Q: What does DD-PBE0 on r2SCAN geometries give for an additional nickel atom in the amorphous Zn₂SiO₄ matrix (+2 charge state, average over supercells) (remark: not checked against measurements; a learned potential made the glass)?
A: The energy barrier to migrate 10 Å from the most stable site is 2.56 eV.

Task: estimate the PBEsol on r2SCAN geometries result for an extra Fe atom in hydrogenated amorphous silicon carbonitride (SiCN:H) with 39% H (charge 0, mean over cells) (remark: not checked against measurements; the glass is a bond-switching model; charge or spin leaves the guest in some cells; an electronic state is unsure).
Answer: energy barrier to migrate 10 Å from the most stable site 2.32 eV

Q: What does HSE06 on r2SCAN geometries give for an additional molybdenum atom in the amorphous Ge₂As₃Se₅ matrix (0 charge state, average over supercells) (remark: not checked against measurements; a learned potential made the glass; charge or spin leaves the guest in some cells; the guest binds to a flaw of the glass in some cells; a lower path may be missing; an electronic state is unsure; a saddle is unconfirmed)?
A: The energy barrier to migrate 10 Å from the most stable site is 2.57 eV.

Task: estimate the PBEsol on r2SCAN geometries result for interstitial Nb in a-SiCN:H with 39 at.% H (0 charge state, average over supercells) (remark: not checked against measurements; the glass is a bond-switching model; a saddle is unconfirmed; a lower path may be missing).
Answer: energy barrier to migrate 10 Å from the most stable site 3.98 eV

Q: What does PBEsol on r2SCAN geometries give for an extra W atom in amorphous GeSe (charge 0, mean over cells) (remark: not checked against measurements; a learned potential made the glass; a saddle is unconfirmed; a lower path may be missing)?
A: The energy barrier to migrate 10 Å from the most stable site is 2.73 eV.

Q: What does DD-PBE0 on r2SCAN geometries give for an extra Sc atom in organosilicate glass (SiCOH) with one methyl group to each Si (charge +1, mean over cells) (remark: not checked against measurements; the glass is a bond-switching model; a lower path may be missing; a saddle is unconfirmed)?
A: The energy barrier to migrate 10 Å from the most stable site is 4.69 eV.

Task: estimate the DD-PBE0 on r2SCAN geometries result for densified glassy SiO₂ with a single Ni interstitial (+1 charge state, average over supercells) (remark: not checked against measurements; the glass is a bond-switching model).
Answer: energy barrier to migrate 10 Å from the most stable site 0.60 eV

Task: estimate the DD-PBE0 on r2SCAN geometries result for an additional tin atom in the amorphous La₂O₃ matrix (+2 charge state, average over supercells) (remark: not checked against measurements; a learned potential made the glass; a saddle is unconfirmed; a lower path may be missing; the glass settles at the lowest site, which raises the barrier).
Answer: energy barrier to migrate 10 Å from the most stable site 5.10 eV

Q: What does HSE06 on r2SCAN geometries give for an additional manganese atom in the amorphous HfSiO₄ matrix (0 charge state, average over supercells) (remark: not checked against measurements; a learned potential made the glass; a lower path may be missing)?
A: The energy barrier to migrate 10 Å from the most stable site is 2.10 eV.

Task: estimate the HSE06 on r2SCAN geometries result for Y_i in a-Si:H ([H] = 10 at.%) (+1 charge state, average over supercells) (remark: not checked against measurements; a learned potential made the glass; a saddle is unconfirmed; the glass settles at the lowest site, which raises the barrier).
Answer: energy barrier to migrate 10 Å from the most stable site 2.22 eV